Simulation summary

With r²SCAN, we obtain for weberite-type Ag2ZnAlF7 a strongest IR peak position of 530 cm^-1, a maximum IR mode intensity of 450 km/mol, an IR intensity summed over all modes of 2838 km/mol and a highest polar LO phonon frequency of 681 cm^-1.
Calculations on GaC4N2H4Cl3 (C2/c) with r²SCAN+rVV10 and r²SCAN yield a strongest IR peak position of 143 cm^-1, a maximum IR mode intensity of 225 km/mol, an IR intensity summed over all modes of 1416 km/mol and a highest polar LO phonon frequency of 3204 cm^-1.
With r²SCAN+U+rVV10 and HSE06, we obtain for α-VTeO4 (P21/c) a strongest IR peak position of 442 cm^-1, a maximum IR mode intensity of 898 km/mol, an IR intensity summed over all modes of 5502 km/mol and a highest polar LO phonon frequency of 1003 cm^-1.
Calculations on rubidium manganese hydride (Rb3MnH5) (I4/mcm) with r²SCAN and HSE06 yield a strongest IR peak position of 475 cm^-1, a maximum IR mode intensity of 2838 km/mol, an IR intensity summed over all modes of 10272 km/mol and a highest polar LO phonon frequency of 1415 cm^-1.
Calculations on mercury cadmium sulfide (HgCdS2) (P-4m2) with r²SCAN+rVV10 and r²SCAN yield a strongest IR peak position of 201 cm^-1, a maximum IR mode intensity of 876 km/mol, an IR intensity summed over all modes of 1379 km/mol and a highest polar LO phonon frequency of 283 cm^-1.
With r²SCAN, we obtain for Ho2Zn(SO4)2(TeO3)2 (P-1) a strongest IR peak position of 1165 cm^-1, a maximum IR mode intensity of 2310 km/mol, an IR intensity summed over all modes of 14240 km/mol and a highest polar LO phonon frequency of 1229 cm^-1.
With r²SCAN, we obtain for wadsleyite (magnesium orthosilicate) a strongest IR peak position of 910 cm^-1, a maximum IR mode intensity of 735 km/mol, an IR intensity summed over all modes of 4686 km/mol and a highest polar LO phonon frequency of 1042 cm^-1.
Calculations on Li4P4O8N4H4·4H2O (P-1) with r²SCAN yield a strongest IR peak position of 3428 cm^-1, a maximum IR mode intensity of 2800 km/mol, an IR intensity summed over all modes of 26708 km/mol and a highest polar LO phonon frequency of 3560 cm^-1.